Simulation summary

ScSbF6 (C2) by r2SCAN+rVV10 → formation energy -3.4 eV/atom
SrHf2CoP4 (Cmcm) by DFT (r2SCAN) → formation energy -1.1 eV/atom
CoPd11Si4 (Pm) by DFT (r2SCAN) → formation energy -0.5 eV/atom
AuInHfO5 (P4212) by PET-MAD, harmonic, on a structure that the potential relaxed and DFT didn't → frequency of the softest zone-centre optic mode with a machine-learning interatomic potential (negative when imaginary) 57 1/cm, ω_max(Γ) (MLIP, no LO-TO splitting) 727 1/cm, phonon ω_min over cell-doubling q (ML potential, < 0 if imaginary) -44 1/cm, largest imaginary phonon frequency from a machine-learning potential (given as negative, 0 if none) -44 1/cm, highest phonon frequency from a machine-learned interatomic potential 736 1/cm
CsNi3Ag5 (P6/mmm) by DFT (r2SCAN) → formation energy 0.4 eV/atom
Gd2Ni2O5 (P21/m) by DFT (r2SCAN) → magnetic moment per atom 0.0 μB/atom
LuMoO3 (Immm) by DFT (r2SCAN) → theoretical bandgap 0.5 eV
anti-CdI2-type dititanium oxide by DFT (r2SCAN) → formation energy -2.0 eV/atom
MnCuP (Pnma) by hybrid DFT (HSE06) → theoretical minimum direct band gap 0.63 eV
YCrS3 (R3c) by hybrid DFT (HSE06) → theoretical bandgap 1.4 eV
Fe2ZrS7 (Pmn21) by r2SCAN+rVV10 → site magnetic moment (max.) 2.95 Bohr magnetons, μ_0M_s 0.00 T, energetic preference for ferromagnetism over the lowest-lying alternative ordering -144 meV per magnetic atom
SbO2 (Cc), (100) surface by DFT (r2SCAN) (remark: may be polar) → surface energy per unit area 0.3 J/m^2